Crystal; Space group; Functional; Remark; Energy of formation [eV per atom]
VMnIrRh; Pmmm; r²SCAN+rVV10; doubtful; -0.5
Cd2HgO3; C2/m; MACE-MPA-0 (machine-learned potential); -; -0.8